Within r²SCAN, an O vacancy near the interface of orthorhombic Hf0.5Zr0.5O2(100) on amorphous Al2O3 (0.1 Å into the amorphous Al2O3 from interface 2, at a site bonded to 2 Al + 1 Hf + 1 Zr) (remark: one site in one model; a metastable level in HSE06; the same calculation in HSE06 missed its lab check) is found to have a transition level above valence band of orthorhombic Hf0.5Zr0.5O2 (+1/0) of 3.38 eV.
Within TASK, V_O + H near the interface of o-Hf0.5Zr0.5O2(100) on amorphous SiO2 (within non-crystalline SiO2, 5.7 Å from interface no. 1) (remark: one site in one model; a metastable level in HSE06; the passivant doesn't stay bonded at the defect; includes a wider rearrangement of the stack; its depth differs with its charge; the same calculation in HSE06 missed its lab check) is found to have a transition level above valence band of orthorhombic Hf0.5Zr0.5O2 (+3/+2) of 3.40 eV.